At the hybrid DFT (HSE06) level, Ba2PdAu3Zn4 [P-4m2, No. 115] shows a density of states within about 0.4 eV of the Fermi level of 0.388 states/eV per atom.

According to DFT (r2SCAN), the Ga_Bi defect in Y2BiO2 [I4/mmm, No. 139] (1 out of 5) has a density of states within about 0.4 eV of the Fermi level of 0.235 states/eV per atom.